First-principles data

According to DFT (PBEsol), ordered Hf₀.₅Zr₀.₅S₂ [Pmmn] has a volume of 19.8 Å^3/atom.
At the DFT (PBEsol) level, Hf₂Ta₃NbN₆ [P6̄m2] shows an E_f of -1.44 eV/atom.
According to DFT (PBE), Mg₂SnGeN₄ [Pc] (under biaxial strain of +2% in the (001) plane, other dimensions fixed) has a CBM effective mass of 0.19 m0.
According to DFT-LDA, In₂Bi₂Te₃ [R3̄m] has a density of states within about 0.2 eV of the Fermi energy of 0.313 states/eV per atom.
According to DFT-LDA, ReMoO5 [Cc] (at 2 GPa) (remark: doubtful: the average over energy may be far from the value at the Fermi level itself, and can even change the other way) has a density of states within about 0.4 eV of the Fermi energy of 0.362 states/eV per atom.
At the PW91 level, YB6 [Pm-3m] shows a density of states within about 0.2 eV of the Fermi energy of 0.121 states/eV per atom.
At the DFT (PBE) level, V₃Ti₂Ge₃ [P6₃/mcm] shows a density of states within about 0.4 eV of the Fermi energy of 0.884 states/eV per atom, a degree of spin polarisation around EF of 12.13 % and a largest on-site spin moment of 0.753 μ_B.
According to MACE-MPA-0 (machine-learned potential), La₄Y₂O₉ [R3] has a lowest optical-branch frequency at the BZ center (negative for an imaginary mode) of 78.66 1/cm.
According to DFT (PBEsol), InBAs2 [P3m1] has a density of states within about 0.2 eV of the Fermi energy of 0.184 states/eV per atom and a mean magnitude of the group velocity on the Fermi surface of 4.240 10⁵ m/s.
At the PET-OMat-S (machine-learned potential) level, TaMoS₂Se₂ [P3m1] (remark: doubtful: it includes the strain energy of another functional's geometry) shows an E_f of -0.82 eV/atom.
At the DFT (PBE) level, TaVN₂ [P4/mmm] (under 2.5 GPa) shows a volume of 9.9 Å^3/atom.
At the PBE+D3(BJ) level, LaIBr [P3̄m1] (P3̄m1-ordered, unlike-pair fraction 10%) shows a mass density of 5.339 g/cm³ and a mean nearest-neighbour distance of 3.106 Å.